Compound & Space group & Method & Result \\
\hline
Cu3PSe2S2 & Pmn21 & r²SCAN shifted to the HSE06 gap & long-wavelength index of refraction 2.99; electronic dielectric constant 8.97; real refractive index (589 nm) 3.51; optical anisotropy Δn in the long-wavelength limit 0.133; optical anisotropy Δn (589 nm) 0.382; threshold energy for direct absorption of 1 per micrometer 1.69 eV \\
lead mercury cadmium fluoride PbHgCdF6 & P-31c & r2SCAN & effective mass of electrons 0.81 m_0 \\
calcium arsenide Ca4As3 & Pbam & r²SCAN+rVV10 & B/G 1.51; longitudinal sound velocity vL 4.92 km/s; sound velocity vT (shear mode) 2.92 km/s; average acoustic velocity 3.23 km/s; Debye temp. 327 K; theoretical minimum κL 0.69 W/m·K \\
BaMgPdSn2 & I-4m2 & r2SCAN & Vzz(Sn) -12.7 ×10²¹ V/m²; asymmetry parameter of the electric field gradient at Sn 0.74 \\